Compound; Symmetry; System; Theory; Result
Ag3 Ba3 Ca1 Pd3 Sr2; C2; +2% isotropic strain within the (100) plane; rev-vdW-DF2; density of states within about 0.4 eV of the Fermi level 0.511 states/eV per atom
Al3 Ga5 S3 Se5; P3m1; under an applied pressure of 1.5 GPa; DFT-LDA; hole mass (harmonic mean over directions) 0.372 m_e
Sr2AsCl; R-3m; -; DFT-LDA; mean electron mass 0.24 m_e
Ga5Al3TeSe7; P3m1; -2.25% biaxial strain in the (0001) plane; r2SCAN+D3(BJ); volume 25 Å³/atom